Q: What does PBEsol+DMFT give for MnNi<sub>3</sub>Ga<sub>2</sub> (P-3m1) (-0.75% (0001) biaxial strain)?
A: The theoretical electronic band gap is 0.0 eV.

Q: What does HSE give for WRuNi<sub>2</sub> (I-4m2)?
A: The mean density of states in a window of roughly ±0.2 eV centred on E<sub>F</sub> is 0.476 states/eV per atom, the average Fermi velocity is 4.868 10⁵ m/s, the Hill shear modulus is 120.6 GPa, the E<sub>VRH</sub> is 318.7 GPa, the second-order elastic constant C<sub>11</sub> is 381.2 GPa and the second-order elastic constant C<sub>12</sub> is 243.3 GPa.

Task: estimate the LDA result for BaHfS<sub>3</sub> (R-3c) (remark: doubtful: it includes the strain energy of another functional's geometry).
Answer: heat of formation -2.0 eV/atom

Q: What does HSE give for Nb<sub>2</sub>BP (P6<sub>3</sub>/mmc)?
A: The heat of formation is -1.0 eV/atom.